DFT results

amorphous HfO₂ with 6.7 OH/nm², reaction FC6H4NH2* → FC6H4NH2 at a full inhibitor layer of FC6H4NH2 (bound by FC6H4NH2 + OH* → C6H5NF* + H2O; 3.3 per nm²), A = 1.19 nm² per cell by ωB97M-V//r2SCAN+rVV10 (remark: r2SCAN+rVV10 missed its lab check on layers' densities and losses; one patch of a glass that a learned potential made; the saddle may be that of another motion) -> barrier height 0.46 eV